## rock-salt NbC (Fm-3m)
r2SCAN+rVV10 results
ΔEf: -0.67 eV per atom
experiment: formation enthalpy = -33.2 kcal/mol (298 K)

## orthorhombic barium iodide
r2SCANh results
ΔEf: -2.14 eV per atom
experiment: formation enthalpy = -605 kJ/mol (PbCl2 type)

## titanium oxybromide (Pmmn)
revPBE results
ΔEf: -2.04 eV per atom

## praseodymium arsenide (Fm-3m)
HSE06 results
ΔEf: -1.74 eV per atom
experiment: formation enthalpy = -73.4 kcal/mol (NaCl structure)

## Na3WO4Cl (P4/nmm)
SCAN results
ΔEf: -2.29 eV per atom

## HoIr (Pm-3m)
PBEsol results
ΔEf: -0.82 eV per atom
experiment: formation enthalpy = -161 kJ/mol (298 K, high temperature calorimetry)

## argyrodite-type Ag8SiS6 (Pna2_1)
PBE+D3 results
remark: it relaxed far from the starting structure
ΔEf: -0.21 eV per atom

## thorium oxytelluride (P4/nmm)
r2SCAN0 results
remark: it relaxed far from the starting structure
ΔEf: -3.04 eV per atom